B3LYP-D4/C-PCM with 12 explicit outer waters gives the [Mn(C3H2O4)2(H2O)2]²⁻ anion in water (octahedral, sextet, ligand bound by 4 carboxyl O; ligand, in any protonation state: malonate) a mean bond length from Mn to the ligand's carboxyl O of 2.183 Å, a mean bond length from Mn to water of 2.252 Å, a number of hydrogen bonds donated to the outer waters of 4 and a number of hydrogen bonds accepted from the outer waters of 12.